Simulation summary

HSE06 run on trigonal In₃PAs₂ in P-3m1, neutral In vacancy (V_{In}) (next to 6 As), 24-atom supercell, elemental reference states (remark: doubtful: it includes the strain energy of another functional's geometry) finished: energy of formation = 2.24 eV
rVV10 run on HfTiSe3Te in Pm, neutral Se vacancy (site 1 of 3), 24-atom cell, from the pure elements finished: energy of formation = 2.69 eV
PBEsol run on hexagonal ordered Mn₅Ge₁.₅Si₁.₅ in P-62m, neutral Mn vacancy (V_{Mn}) (next to 3 Ge, 10 Mn and 2 Si), 32-atom supercell, elemental reference states finished: energy of formation = 0.62 eV
r²SCAN run on monoclinic Si₈CGe₇ in Cm, neutral H interstitial (Hᵢ), 32-atom supercell, elemental reference states finished: energy of formation = 1.45 eV
WC run on tetragonal La₂RhNi₃Si₄ in P-4m2, neutral O interstitial (Oᵢ), 30-atom supercell, elemental reference states (remark: doubtful: it includes the strain energy of another functional's geometry) finished: energy of formation = -2.94 eV
BEEF-vdW run on tetragonal LaNiSb₂ in P4/nmm, neutral interstitial Sb (Sbᵢ), 32-atom supercell, elemental reference states (remark: doubtful: it includes the strain energy of another functional's geometry) finished: energy of formation = 2.34 eV
r²SCAN run on hexagonal RaPdO₃ in P6₃mc, neutral Pd vacancy (V_{Pd}), 30-atom supercell, elemental reference states finished: energy of formation = 5.25 eV
PBEsol run on Ag6TeO8 in R-3, neutral O vacancy (next to 1 O), 30-atom cell, from the pure elements finished: energy of formation = 0.15 eV
PET-OMAD-S (machine-learned potential) run on monoclinic SrPd₂S₄ in P2₁/m, neutral Sr vacancy (V_{Sr}), 28-atom supercell, elemental reference states finished: energy of formation = 5.20 eV
MACE-MPA-0 (machine-learned potential) run on tetragonal Co₉B₂Ge₄ in I-42m, neutral interstitial Co (Coᵢ), 30-atom supercell, elemental reference states finished: energy of formation = 0.60 eV
MACE-MPA-0 (machine-learned potential) run on Pb3CdSn2Te6 in Pm, neutral Te vacancy (next to 3 Pb and 3 Sn), 24-atom cell, from the pure elements finished: energy of formation = 1.62 eV
PBEsol run on Sr2FeNiO6 in Fm-3m, neutral Fe vacancy, 40-atom cell, from the pure elements finished: energy of formation = 7.04 eV
r²SCAN run on NbNi7 in P-6m2, neutral Ni vacancy (site 3 of 3), 24-atom cell, Nb-rich finished: energy of formation = 1.45 eV
MACE-MPA-0 (machine-learned potential) run on cubic Rh₂CuGe in Fm-3m, neutral Ge vacancy (V_{Ge}), 32-atom supercell, elemental reference states finished: energy of formation = 3.16 eV
PET-MAD-S 1.6+D3(BJ) (machine-learned potential) run on orthorhombic ordered ZrBr₂.₅Cl₀.₅ in Amm2, neutral Cl vacancy (V_{Cl}), 32-atom supercell, elemental reference states finished: energy of formation = 4.34 eV
r2SCAN+rVV10 run on tetragonal Mg₃Zn₂Sn in P4/mmm, neutral Zn vacancy (V_{Zn}), 54-atom supercell, elemental reference states finished: energy of formation = 0.31 eV
LDA run on orthorhombic MgPdCuO₄ in Imma, neutral Mg-on-Pd antisite (Mg_{Pd}), 28-atom supercell, elemental reference states (remark: doubtful: it includes the strain energy of another functional's geometry) finished: energy of formation = -3.84 eV
BEEF-vdW run on trigonal CaScCu₂Ge₂ in P-3m1, neutral Sc vacancy (V_{Sc}), 24-atom supercell, elemental reference states (remark: doubtful: it includes the strain energy of another functional's geometry) finished: energy of formation = 2.58 eV
HSE06 run on TiCoNi2Al4 in P4/mmm, neutral Al vacancy, 32-atom cell, from the pure elements (remark: doubtful: it includes the strain energy of another functional's geometry) finished: energy of formation = 2.15 eV
r2SCAN+D3(BJ) run on In4Ga2Te3Se3 in P3m1, neutral Ga-on-Se antisite (site 2 of 3), 36-atom cell, from the pure elements finished: energy of formation = 3.19 eV
r²SCAN run on La2Cu3MnGe4 in P-4m2, neutral Mn-on-Ge antisite (site 1 of 3), 30-atom cell, from the pure elements finished: energy of formation = 0.68 eV
PBEsol run on rhombohedral Al₃B₂N₅ in R3m, neutral N vacancy (V_{N}) (site 2 of 5), 40-atom supercell, elemental reference states finished: energy of formation = 4.22 eV
r²SCAN run on orthorhombic In₂Al₅Sb₇ in Imm2, neutral Al-on-In antisite (Al_{In}), 28-atom supercell, elemental reference states (remark: doubtful: it includes the strain energy of another functional's geometry) finished: energy of formation = -0.09 eV
SevenNet-0 (machine-learned potential) run on orthorhombic La₂Cu₃Ga in Fmmm, neutral La-on-Cu antisite (La_{Cu}) (site 1 of 2), 36-atom supercell, elemental reference states finished: energy of formation = 0.69 eV
PBEsol run on rhombohedral Zn₂InAl₃O₈ in R-3m, neutral Al-on-Zn antisite (Al_{Zn}), 28-atom supercell, elemental reference states finished: energy of formation = -0.99 eV
LDA run on trigonal CaMn₂Bi₂ in P-3m1, neutral Bi vacancy (V_{Bi}), 30-atom supercell, elemental reference states (remark: doubtful: it includes the strain energy of another functional's geometry) finished: energy of formation = 3.53 eV
HSE06 run on orthorhombic PtAuAg₂ in Pmm2, neutral Ag vacancy (V_{Ag}) (next to 6 Ag, 4 Au and 2 Pt), 32-atom supercell, elemental reference states (remark: doubtful: it includes the strain energy of another functional's geometry) finished: energy of formation = 0.97 eV
r²SCAN run on monoclinic Co₅Ni₃Si₄ in Pm, neutral Si vacancy (V_{Si}) (site 4 of 4), 24-atom supercell, elemental reference states finished: energy of formation = 2.00 eV
LDA run on Mg14GaSn in P-6m2, neutral Mg interstitial, 32-atom cell, from the pure elements (remark: doubtful: it includes the strain energy of another functional's geometry) finished: energy of formation = 1.11 eV
r²SCAN run on Ba4PtPdBr2 in P2/m, neutral Pd-on-Br antisite (site 2 of 2), 32-atom cell, from the pure elements finished: energy of formation = 3.38 eV
BEEF-vdW run on rhombohedral Sn₃Ge₁₁ in R3m, neutral Ge vacancy (V_{Ge}) (site 7 of 11), 42-atom supercell, Ge-rich conditions (remark: doubtful: it includes the strain energy of another functional's geometry) finished: energy of formation = 0.33 eV
PBEsol run on trigonal MgZn₅S₃Te₃ in P3m1, neutral Zn-on-Te antisite (Zn_{Te}) (site 1 of 3), 36-atom supercell, elemental reference states finished: energy of formation = 3.28 eV